First-principles data

## Mo₄Ir₂PtAg (space group Pmm2)
SevenNet-0 (machine-learned potential) results
Voigt–Reuss–Hill shear modulus: 56.87 GPa
polycrystalline Young's modulus (Hill): 159.8 GPa
polycrystalline Poisson's ratio ν (Hill average): 0.405
polycrystalline longitudinal elastic wave velocity vl: 4.980 km/s
polycrystalline shear wave velocity: 1.990 km/s
θD^el: 269.3 K

## orthorhombic CaTiO3 (space group Pnma)
GGA-PBEsol results
Voigt–Reuss–Hill shear modulus: 108.3 GPa
polycrystalline Young's modulus (Hill): 272.2 GPa
polycrystalline Poisson's ratio ν (Hill average): 0.256
polycrystalline longitudinal elastic wave velocity vl: 8.980 km/s
polycrystalline shear wave velocity: 5.140 km/s
experimental value: shear modulus 104 GPa (perovskite, isotropic aggregate), Poisson's ratio 0.25 (perovskite), longitudinal speed of sound 8.84 km/s (perovskite, isotropic aggregate), transverse speed of sound 5.07 km/s (perovskite, isotropic aggregate value)